Computed values

KNiP3O9 (space group R3) by r2SCAN+U and HSE06 -> strongest infrared line 1254 cm-1, strongest infrared line's intensity 2697 km/mol, total infrared intensity 8868 km/mol, highest polar longitudinal frequency 1322 cm-1
Li3As (space group P63/mmc) by r2SCAN -> strongest infrared line 239 cm-1, strongest infrared line's intensity 639 km/mol, total infrared intensity 1214 km/mol, highest polar longitudinal frequency 453 cm-1
Ba2PtF6 (space group Cmce) by r2SCAN -> strongest infrared line 266 cm-1, strongest infrared line's intensity 316 km/mol, total infrared intensity 1842 km/mol, highest polar longitudinal frequency 564 cm-1
BaCe2MnS5 (space group I4/mcm) by r2SCAN and PBEsol+U -> strongest infrared line 128 cm-1, strongest infrared line's intensity 1601 km/mol, total infrared intensity 4576 km/mol, highest polar longitudinal frequency 400 cm-1
CuPSe4 (space group C2/c) by r2SCAN+rVV10 and r2SCAN -> strongest infrared line 461 cm-1, strongest infrared line's intensity 1115 km/mol, total infrared intensity 1508 km/mol, highest polar longitudinal frequency 492 cm-1
Sm2O2Se (space group P-3m1) by r2SCAN -> strongest infrared line 342 cm-1, strongest infrared line's intensity 2058 km/mol, total infrared intensity 3639 km/mol, highest polar longitudinal frequency 545 cm-1
CdGaSbSe (space group R3m) by r2SCAN+rVV10 and r2SCAN -> strongest infrared line 226 cm-1, strongest infrared line's intensity 193 km/mol, total infrared intensity 635 km/mol, highest polar longitudinal frequency 247 cm-1
Sr4FeMoO8 (space group C2/m) by r2SCAN+U and HSE06 -> strongest infrared line 321 cm-1, strongest infrared line's intensity 2503 km/mol, total infrared intensity 15628 km/mol, highest polar longitudinal frequency 795 cm-1
Mg3Fe3(PO4)4 (space group P1) by r2SCAN+U and HSE06 -> strongest infrared line 1052 cm-1, strongest infrared line's intensity 2380 km/mol, total infrared intensity 16371 km/mol, highest polar longitudinal frequency 1172 cm-1
Al2SnO(BO3)2 (space group R32) by r2SCAN -> strongest infrared line 1272 cm-1, strongest infrared line's intensity 4561 km/mol, total infrared intensity 10447 km/mol, highest polar longitudinal frequency 1385 cm-1
RbFe2Se3 (space group Cmcm) by r2SCAN+rVV10 and HSE06 -> strongest infrared line 249 cm-1, strongest infrared line's intensity 324 km/mol, total infrared intensity 568 km/mol, highest polar longitudinal frequency 316 cm-1
Bi2(SeO3)3 (space group P21/c) by r2SCAN -> strongest infrared line 673 cm-1, strongest infrared line's intensity 1269 km/mol, total infrared intensity 10710 km/mol, highest polar longitudinal frequency 822 cm-1